ωB97X-D3(BJ) run on protolytic elimination of H₂ from SiH₂Cl₂ + CH₃CH(CH₃)OH to form SiHCl₂OCH(CH₃)₂ in the gas phase finished: molar activation entropy from infinitely separated reactants along the singlet reaction path at 1 bar and 298 K = -178.6 J/(mol K), zero-point vibrational energy contribution to the enthalpy of activation from separated reactants along the singlet path = -5.9 kJ/mol
ωB97X-D3(BJ) run on Ta(CH₃)₃Cl₂ + Si₂H₆ → Ta(SiH₃)(CH₃)₃Cl + SiH₃Cl (silylation, gas phase) finished: molar activation entropy from infinitely separated reactants along the singlet reaction path at 1 bar and 298 K = -198.9 J/(mol K), zero-point vibrational energy contribution to the enthalpy of activation from separated reactants along the singlet path = 17.2 kJ/mol
ωB97X-D3(BJ) run on gas-phase protolysis WH2Cp2 + HCOOH → WH2(HCOO)Cp + CpH finished: molar activation entropy from infinitely separated reactants along the singlet reaction path at 1 bar and 298 K = -166.5 J/(mol K), zero-point vibrational energy contribution to the enthalpy of activation from separated reactants along the singlet path = 1.7 kJ/mol
ωB97X-D3(BJ) run on gas-phase reaction MoOF4 + SiH(NH2)3 → MoH(O)F3 + SiF(NH2)3, second reactant: a molecular model of a hydride on nitride; surface modeled: silicon nitride (remark: another of the model's groups binds in the highest saddle, which may lie too low) finished: molar activation entropy from infinitely separated reactants along the singlet reaction path at 1 bar and 298 K = -203.1 J/(mol K), zero-point vibrational energy contribution to the enthalpy of activation from separated reactants along the singlet path = 14.3 kJ/mol
ωB97X-D3(BJ) run on gas-phase reaction MoO2Br2 + Si(OOH)(OSiH3)3 → MoO(OOSi(OSiH3)3)(OH)Br2, second reactant: a molecular model of a hydroperoxide; surface modeled: silica (remark: another of the model's groups binds in the highest saddle, which may lie too low) finished: molar activation entropy from infinitely separated reactants along the singlet reaction path at 1 bar and 298 K = -215.3 J/(mol K), zero-point vibrational energy contribution to the enthalpy of activation from separated reactants along the singlet path = -6.4 kJ/mol
ωB97X-D3(BJ) run on gas-phase reaction RuCp2 + SiH(NH2)3 → RuHCp + Si(NH2)3(cyclo[CHCHCHCHCH]), second reactant: a molecular model of a hydride on nitride; surface modeled: silicon nitride (remark: another of the model's groups binds in the highest saddle, which may lie too low) finished: molar activation entropy from infinitely separated reactants along the singlet reaction path at 1 bar and 298 K = -175.5 J/(mol K), zero-point vibrational energy contribution to the enthalpy of activation from separated reactants along the singlet path = 3.7 kJ/mol
ωB97X-D3(BJ) run on gas-phase abstraction Ru(PhEt)(chd) + CH3 → Ru(cyclo[C(CH2CH2)CHCHCHCHCH])(chd) + CH4, PhEt: ethylbenzene, chd: 1,3-cyclohexadiene finished: doublet TS entropy relative to isolated reactants (T = 298 K, p = 1 bar) = -134.1 J/(mol K), zero-point energy correction to the activation enthalpy from separated reactants (doublet pathway) = -3.9 kJ/mol
ωB97X-D3(BJ) run on gas-phase reaction CH3CH2SH + Si(CH3)(OSiH3)3 → CH4 + Si(OSiH3)3(SCH2CH3), second reactant: a molecular model of a methyl; surface modeled: a low-k organosilicate finished: molar activation entropy from infinitely separated reactants along the singlet reaction path at 1 bar and 298 K = -207.8 J/(mol K), zero-point vibrational energy contribution to the enthalpy of activation from separated reactants along the singlet path = 0.7 kJ/mol
ωB97X-D3(BJ) run on RhCl(CO)₂ + SiH₄ → Rh(SiH₃)(CO)₂ + HCl (silylation, gas phase) finished: molar activation entropy from infinitely separated reactants along the singlet reaction path at 1 bar and 298 K = -140.8 J/(mol K), zero-point vibrational energy contribution to the enthalpy of activation from separated reactants along the singlet path = -3.5 kJ/mol
ωB97X-D3(BJ) run on gas-phase reaction Si(OCH3)3(CH2CH2CH3) + Si(OH)(CH3)(OSiH3)2 → Si(CH3)(OSiH3)2(OSi(OCH3)2(CH2CH2CH3)) + CH3OH, second reactant: a molecular model of a silanol beside a methyl; surface modeled: a low-k organosilicate finished: molar activation entropy from infinitely separated reactants along the singlet reaction path at 1 bar and 298 K = -256.1 J/(mol K), zero-point vibrational energy contribution to the enthalpy of activation from separated reactants along the singlet path = 2.9 kJ/mol
ωB97X-D3(BJ) run on abstraction reaction Zn(C₂H₅)₂ + CH₃ → Zn(CH₃CH)(C₂H₅) + CH₄ in the gas phase finished: doublet TS entropy relative to isolated reactants (T = 298 K, p = 1 bar) = -126.5 J/(mol K), zero-point energy correction to the activation enthalpy from separated reactants (doublet pathway) = -3.1 kJ/mol
ωB97X-D3(BJ) run on protolytic elimination of HF from MoO₂F₂ + N₂H₄ to form MoO₂(NH₂NH)F in the gas phase finished: molar activation entropy from infinitely separated reactants along the singlet reaction path at 1 bar and 298 K = -173.2 J/(mol K), zero-point vibrational energy contribution to the enthalpy of activation from separated reactants along the singlet path = -3.9 kJ/mol
ωB97X-D3(BJ) run on the gas-phase protolysis MoCl5 + HI → MoCl4I + HCl finished: doublet TS entropy relative to isolated reactants (T = 298 K, p = 1 bar) = -153.7 J/(mol K), zero-point energy correction to the activation enthalpy from separated reactants (doublet pathway) = -1.8 kJ/mol
ωB97X-D3(BJ) run on vapor-phase conversion of PtCl₂(CO)₂ into Pt(SiH₂Cl)Cl₃(CO)₂ via SiH₂Cl₂ oxidative addition finished: molar activation entropy from infinitely separated reactants along the singlet reaction path at 1 bar and 298 K = -172.6 J/(mol K), zero-point vibrational energy contribution to the enthalpy of activation from separated reactants along the singlet path = 1.1 kJ/mol
ωB97X-D3(BJ) run on gas-phase reaction Si(CH3)3(N(CH3)2) + Si(OH)(CH3)(OSiH3)2 → Si(CH3)(OSiH3)2(OSi(CH3)3) + HN(CH3)2, second reactant: a molecular model of a silanol beside a methyl; surface modeled: a low-k organosilicate finished: molar activation entropy from infinitely separated reactants along the singlet reaction path at 1 bar and 298 K = -227.5 J/(mol K), zero-point vibrational energy contribution to the enthalpy of activation from separated reactants along the singlet path = 13.4 kJ/mol
ωB97X-D3(BJ) run on gas-phase protolysis Rh(C2H4)2Cp + N2H4 → Rh(NH2NH)(C2H4)2 + CpH finished: molar activation entropy from infinitely separated reactants along the singlet reaction path at 1 bar and 298 K = -182.3 J/(mol K), zero-point vibrational energy contribution to the enthalpy of activation from separated reactants along the singlet path = -8.4 kJ/mol
ωB97X-D3(BJ) run on gas-phase protolysis WH2Cp2 + HCl → WHCp2Cl + H2 finished: molar activation entropy from infinitely separated reactants along the singlet reaction path at 1 bar and 298 K = -132.3 J/(mol K), zero-point vibrational energy contribution to the enthalpy of activation from separated reactants along the singlet path = 1.6 kJ/mol
ωB97X-D3(BJ) run on gas-phase abstraction Mo(PhEt)2 + OH → Mo(cyclo[C(CHCH3)CHCHCHCHCH])(PhEt) + H2O, PhEt: ethylbenzene finished: doublet TS entropy relative to isolated reactants (T = 298 K, p = 1 bar) = -138.5 J/(mol K), zero-point energy correction to the activation enthalpy from separated reactants (doublet pathway) = -2.0 kJ/mol
ωB97X-D3(BJ) run on TiF₄ + SiH₄ → Ti(SiH₃)F₃ + HF (silylation, gas phase) finished: molar activation entropy from infinitely separated reactants along the singlet reaction path at 1 bar and 298 K = -121.9 J/(mol K), zero-point vibrational energy contribution to the enthalpy of activation from separated reactants along the singlet path = -1.4 kJ/mol
ωB97X-D3(BJ) (ωB97X-V for some structures) run on the gas-phase addition WOF4 + CH3OH → W(CH3O)(OH)F4 finished: molar activation entropy from infinitely separated reactants along the singlet reaction path at 1 bar and 298 K = -158.2 J/(mol K), zero-point vibrational energy contribution to the enthalpy of activation from separated reactants along the singlet path = -5.1 kJ/mol
ωB97X-D3(BJ) run on gas-phase reaction Ru(C2H5)Cp(CO) + SiF(OH)(OSiH3)2 → RuH(OSiF(OSiH3)2)(C2H5)Cp(CO), second reactant: a molecular model of a silanol beside a fluoride; surface modeled: silica finished: molar activation entropy from infinitely separated reactants along the singlet reaction path at 1 bar and 298 K = -215.1 J/(mol K), zero-point vibrational energy contribution to the enthalpy of activation from separated reactants along the singlet path = -1.3 kJ/mol
ωB97X-D3(BJ) run on TiBr₄ + SiH₂Cl₂ → Ti(SiHCl₂)Br₃ + HBr (silylation, gas phase) finished: molar activation entropy from infinitely separated reactants along the singlet reaction path at 1 bar and 298 K = -148.1 J/(mol K), zero-point vibrational energy contribution to the enthalpy of activation from separated reactants along the singlet path = -6.1 kJ/mol
ωB97X-D3(BJ) run on gas-phase reaction Si(CH3)3(NHSi(CH3)3) + C6H5OH → Si(CH3)3(OC6H5) + Si(CH3)3(NH2), second reactant: a molecular model of a phenolic hydroxyl; surface modeled: an oxidised carbon mask, or a resist finished: molar activation entropy from infinitely separated reactants along the singlet reaction path at 1 bar and 298 K = -199.5 J/(mol K), zero-point vibrational energy contribution to the enthalpy of activation from separated reactants along the singlet path = 7.0 kJ/mol
ωB97X-D3(BJ) run on gas-phase reaction Hf(N(CH3)2)3Cp + HOSiH2OSiH2OH → Hf(OSiH2OSiH2OH)(N(CH3)2)3 + CpH, second reactant: a molecular model of a pair of neighbouring silanols; surface modeled: silica (remark: another of the model's groups binds in the highest saddle, which may lie too low) finished: molar activation entropy from infinitely separated reactants along the singlet reaction path at 1 bar and 298 K = -225.1 J/(mol K), zero-point vibrational energy contribution to the enthalpy of activation from separated reactants along the singlet path = -9.1 kJ/mol